DFT results

compound  space group  case  functional  remark  result
clean InN(000-1)-2×2 with In adatoms  -  reaction N2H4(g) → N2H3* + H* (dissociative adsorption; N2H3 goes to the In adatom and H to the N rest atom) at an adatom and the nearest rest atom (bare In and bare N), 1.30 nm² cell  rev-vdW-DF2//r2SCAN+rVV10  r2SCAN+rVV10 missed its lab check on barriers  Ea from the adsorbed state 0.21 eV; apparent barrier referenced to separated reactants -1.09 eV; reverse reaction barrier 1.17 eV
amorphous Ga-Zn oxide (Ga:Zn = 2:1)  -  Zn atom (with a share of the trapped electrons; neighbours O at 2.00, 2.01 and 2.08 Å; nearest metal Zn at 2.39 Å; 2.55 Å from the defect) at interstitial H (charge -1; as a hydroxyl; nearest metals Ga at 2.4 Å, Zn at 2.5 Å, Zn at 3.1 Å, Ga at 3.1 Å and Zn at 3.2 Å)  HSE06 ΔSCF on r2SCAN geometries  not checked against measurements; a learned potential made the glass; it may ionize in a larger cell; metals trap two of the electrons; without the cell's charged background, about 0.2 eV higher per unit of positive charge  Zn 2p XPS binding energy shift vs. the mean over Zn atoms in the defect-free film -0.81 eV
S on the Mo site at the tetragonal MoSi₂(110)/TiN(001) coincidence interface  -  one solute atom per 1.06 nm², matched at 6:12 surface cells, rotated by 1.7°, TiN strained by 2.7% and -3.8%  r2SCAN  not checked against measurements; an idealized interface, with no sites tried inside the TiN  ΔE_seg (substitutional site in bulk MoSi₂ → TiN fracture surface, < 0 if bound) -5.21 eV
AuAl2  Fm-3m  Ru migration by the vacancy mechanism, on Al's site, paired with a vacancy of Al  RPBE on r2SCAN geometries  not checked against measurements  solute–vacancy binding energy (positive = attractive) 1.68 eV
Ga-Zn-O in the amorphous phase (Ga:Zn at. ratio 5:1)  -  O atom (of a hydroxyl; neighbours Ga at 1.89 Å (which has 4 O), Ga at 1.89 Å (4 O); H at 0.973 Å; 0.97 Å from the defect) at interstitial H (charge +1; as a hydroxyl; nearest metals Ga at 2.4 Å, Ga at 2.4 Å, Ga at 2.8 Å, Ga at 3.0 Å and Ga at 3.1 Å)  r2SCAN with half a core hole  such values missed their lab check; a learned potential made the glass  O K-edge onset energy relative to that of the same atom in the defect-free cell 2.53 eV; shift in the center of gravity of the O K-edge absorption relative to the same atom without the defect 1.17 eV
silicon  No. 227  cleavage fracture on a (111) plane decorated with Ge_Si substitutional defects, 3.9 Ge per nm² or 1 per 2 primitive cells of the plane, neutral cell, cut between atomic planes 2.36 Å apart  r2SCAN  -  rigid decohesion energy at an opening of 2.2 Å 2.956 J/m²; unrelaxed cleavage energy at full separation 3.093 J/m²
reaction Ru(acac)(CO)2* → Ru(acac)(CO)* + CO* on Al/Ru-terminated RuAl(110)  -  acac: acetylacetonate  RPBE//rev-vdW-DF2  -  activation energy from the adsorbed reactant 0.91 eV
In dangling bond (backed by two As and one O) with added OH near the interface of Al2O3 on In-terminated InAs(001)  -  0.5 Å into the InAs from interface 2, the lower cation-terminated (001) face of InAs against Al2O3  HISS  one site in one model; shallow levels aren't counted; a lower structure may be missing; the passivant also bonds to other atoms  q (E_VBM ≤ EF ≤ E_CBM, InAs) 0.00 e
acetylacetonate transfer from adsorbed Al(acac) to the Rh(100) surface to leave a bare Al adatom  -  acac: acetylacetonate  harmonic transition-state theory on RPBE//rev-vdW-DF2  DFT didn't follow the whole path  log10 of the forward rate coefficient in s⁻¹ at 200 °C 3.1; log10 of the forward rate coefficient in s⁻¹ at 300 °C 4.9; log10 of the forward rate coefficient in s⁻¹ at 400 °C 6.2; log10 of the reverse rate constant in s⁻¹ at 300 °C, per site at unit coverages 9.7
iridium  No. 225  cleavage fracture on a (111) plane decorated with Te_Ir substitutional defects, 3.91 Te per nm² or 1 per 4 primitive cells of the plane, neutral cell, cut between atomic planes 2.22 Å apart  r2SCAN+rVV10 on r2SCAN geometries  not checked against measurements  change in rigid work of separation per Te atom relative to the pure crystal -2.22 eV; rigid-block cohesive strength estimated at the separation of maximum traction in r2SCAN 32.7 GPa; relative change in peak traction compared with the pure crystal, estimated at the r2SCAN peak opening -27.4 %
3R-molybdenum disulphide  -  Ca_Mo center  DD-RSH-CAM  -  ZPL (e⁻ capture at q = -1) 0.66 eV; Franck-Condon shift dFC for capture of an electron by a center of charge -1 0.04 eV; emission peak energy for radiative electron capture in charge state -1 0.63 eV; luminescence band width at 300 K for capture of an electron by the defect with charge -1 0.10 eV
hexagonal lanthana  No. 164  In_La center  DD-RSH-CAM  -  closest indium–oxygen distance, charge state +2 2.08 Å; off-center displacement of In (charge state +2) 0.56 Å; closest indium–oxygen distance, charge state 0 2.05 Å; off-center displacement of In (charge state 0) 0.48 Å; closest indium–oxygen distance, charge state -2 2.40 Å; off-center displacement of In (charge state -2) 0.23 Å